Q: What does DFT (r2SCAN) give for Ti3Ru2Cu in P4/mmm (+1.6% uniaxial strain along [001])?
A: The calculated band gap is 0.00 eV.